* tetragonal strontium indium nitride (Sr2In3N2) (space group I4/mmm): r²SCAN calculated density 5.36 g/cm3, energy relative to competing phases 274 meV atom⁻¹, cohesive energy Ec 3.21 eV per atom, density of states at the Fermi energy 0.41 per eV per atom
* LiLaV2O6 (space group Cmmm): r²SCAN net magnetic moment μ 0.00 μ_B/atom
* CaBi (space group P63/mmc), no spin: r²SCAN mean atomic volume 34.3 Å3/atom
* monoclinic strontium niobium oxide (SrNb2O5) (space group P2/m), ISPIN = 1: r²SCAN computed Eg 0.00 eV
* tetragonal chromium iridium oxide (Cr2IrO6) (space group P42/mnm), (2 1 1) facet: r²SCAN work function 6.07 eV
* triclinic Ca2Bi2(PO4)3Cl (space group P1): r²SCAN+rVV10 formation energy from the elements -2.51 eV per atom
* trigonal KMgAlIrO6 (space group P312): HSE computed Eg^dir 2.06 eV
* monoclinic Li2MgCdHfO5 (space group C2): derived from the RPA on the volume (on r²SCAN's orbitals) theoretical density from the RPA equilibrium volume 6.44 g/cm3